| Compound | Space group | Case | Theory | Volume per atom [Å^3/atom] |
|---|---|---|---|---|
| In<sub>2</sub>SrNa<sub>2</sub>O<sub>5</sub> | C2/m, no. 12 | - | r2SCAN | 13 |
| Fe<sub>5</sub>ZnO<sub>9</sub> | P2<sub>1</sub>/c, no. 14 | - | r2SCAN+U | 10 |
| AlGa<sub>2</sub>Cs<sub>3</sub>Te<sub>6</sub> | C2/c, no. 15 | - | r2SCAN+rVV10 | 40 |
| Cu<sub>2</sub>SbS | P-3m1, no. 164 | - | r2SCAN | 19 |
| Ti<sub>3</sub>Se<sub>2</sub>S<sub>2</sub> | C2/m, no. 12 | - | r2SCAN | 19 |
| PtNi<sub>3</sub>Mg<sub>2</sub> | Cmcm, no. 63 | - | r2SCAN | 14 |
| Cu<sub>4</sub>Y<sub>3</sub>Si<sub>4</sub> | Pmmn, no. 59 | - | r2SCAN | 17 |
| Sc2O2Te | C2/c | - | r2SCAN+rVV10 | 17 |
| Nb<sub>3</sub>Ta<sub>2</sub>BaRbO<sub>9</sub> | P4mm, no. 99 | - | r2SCAN | 13 |
| Cs16Ag7Bi8InBr48 | R3 | - | HSEsol | 36 |
| RbSc21Se30 | C2/m | - | r2SCAN | 26 |
| Cr<sub>25</sub>In<sub>4</sub>Zn<sub>75</sub>N<sub>104</sub> | P1, no. 1 | non-spin-polarized | r2SCAN | 11 |
| RhTaGe | F-43m, no. 216 | - | r2SCAN | 17 |
| CuPdRu | R-3m, no. 166 | - | r2SCAN | 13 |
| Ti<sub>3</sub>BaSbAs<sub>3</sub> | Fmmm, no. 69 | - | r2SCAN+rVV10 | 22 |
| AlGaOs | Fdd2, no. 43 | - | r2SCAN | 14 |